Calculated properties

Crystal  Case  Method  Remark  Result
metal-insulator-metal stack (amorphous HfO2, Ti3AlC(001) electrodes)  C on O's site (0.4 Å outside the electrode's outer plane; nearest its centre are C at 0.0 Å, Ti at 2.1 Å and Al at 2.1 Å) in a stack  PBEsol on r2SCAN geometries  atoms' shifts narrowly missed their lab check; one small model of the interface; includes a wider rearrangement of the stack; atoms move off their sites; the stack's own moments are left out  initial-state Ti 2p binding-energy shift caused by the defect (mean over 2 atoms 3.8 Å from the defect's centre) 0.03 eV; initial-state Ti 2p binding-energy shift caused by the defect (one atom 3.9 Å from the defect's centre, the lower in value of 2 sorts there) -0.07 eV; initial-state Ti 2p binding-energy shift caused by the defect (one atom 3.9 Å from the defect's centre, the higher in value of 2 sorts there) 0.00 eV
orthorhombic-phase Hf0.5Zr0.5O2 with TiN(111) top and bottom electrodes and 5.6 O atoms added per nm²  N vacancy (3.5 Å into the electrode from the electrode's outer plane that the polarization points towards; nearest its centre are Ti at 2.2 Å, Ti at 2.2 Å and Ti at 2.2 Å) in a stack  PBEsol on r2SCAN geometries  atoms' shifts narrowly missed their lab check; one small model of the interface; the oxide has a head-to-head domain wall  initial-state Ti 2p binding-energy shift caused by the defect (mean over 3 atoms 2.2 Å from the defect's centre, the lower in value of 2 sorts there) -0.30 eV; initial-state Ti 2p binding-energy shift caused by the defect (mean over 3 atoms 2.2 Å from the defect's centre, the higher in value of 2 sorts there) -0.26 eV; initial-state N 1s binding-energy shift caused by the defect (mean over 2 atoms 2.9 Å from the defect's centre) 0.03 eV; initial-state N 1s binding-energy shift caused by the defect (mean over 3 atoms 3.0 Å from the defect's centre, the lower in value of 2 sorts there) -0.01 eV; initial-state N 1s binding-energy shift caused by the defect (mean over 5 atoms 3.0 Å from the defect's centre, the higher in value of 2 sorts there) 0.04 eV; initial-state N 1s binding-energy shift caused by the defect (one atom 3.1 Å from the defect's centre) 0.05 eV